amorphous InGaZnO4 (cooled at 270 K/ps), O atom (bonded to 2 In and 2 Ga; 3.95 Å from the defect) at interstitial H (charge -1; as H on metal; nearest metals Ga at 1.5 Å, Zn at 2.5 Å, In at 2.6 Å, Zn at 2.9 Å and In at 3.3 Å) | r²SCAN (remark: not checked against measurements; a learned potential made the glass; usually not the lowest form at this charge; without the cell's charged background, about 0.2 eV higher per unit of positive charge; with the core hole its sign may differ) | initial-state chemical shift of the O 1s binding energy from its mean in the defect-free film: 0.20 eV | initial-state chemical shift of the O 1s XPS binding energy from the same atom's defect-free value: 0.10 eV